When SnPdPt in C2/m, No. 12 is calculated with optPBE-vdW, the formation energy is -0.4 eV per atom. When ordered Al0.75Ga0.25P0.5As0.5 in Pmm2, No. 25 is calculated with PBEsol, the formation energy is -0.5 eV per atom. We ran r²SCAN on HfZnSc2O6 in R3, No. 146 and found that its formation energy is -3.3 eV per atom. When CdBe5Te6 in P31m, No. 157 is calculated with r2SCAN+D3(BJ)-ATM+SOC, the formation energy is -0.4 eV per atom. We ran r²SCAN on MgPb3Se4 in P4/mmm, No. 123 and found that its formation energy is -0.8 eV per atom. We ran WC on CdPbBaO2Cl2 in Cm, No. 8 (remark: doubtful: it includes the strain energy of another functional's geometry) and found that its formation energy is -1.7 eV per atom. We ran PBEsol on InAu2 in Fd-3m, No. 227 and found that its formation energy is -0.1 eV per atom. We ran r²SCAN on Ni5GeSi in P4/mmm, No. 123 and found that its formation energy is -0.3 eV per atom. When Ti2RhAl3 in P3m1 is calculated with MS0, the formation energy is -0.4 eV per atom. We ran optB88-vdW on SrGe4Se5 in Immm (remark: doubtful: it includes the strain energy of another functional's geometry) and found that its formation energy is -0.6 eV per atom. We ran PBEsol+D3(BJ) on CdRb2Cs2P2 in R-3m, No. 166 (remark: doubtful: it includes the strain energy of another functional's geometry) and found that its formation energy is -0.3 eV per atom. We ran PBEsol on Cd2CuInSe4 in Cm and found that its formation energy is -0.5 eV per atom. When TiV2S5Te in P3m1, No. 156 is calculated with HSE06+D3(BJ), the formation energy is -1.1 eV per atom. When ordered MgSe0.5Te0.5 in P3m1, No. 156 is calculated with rMS-RPBEl, the formation energy is -1.1 eV per atom. We ran PBEsol on Sr2OS in R-3m, No. 166 (remark: doubtful: two programs disagree under PBEsol) and found that its formation energy is -2.4 eV per atom. We ran r²SCAN on Mo2IrNi in Pmmm and found that its formation energy is -0.1 eV per atom.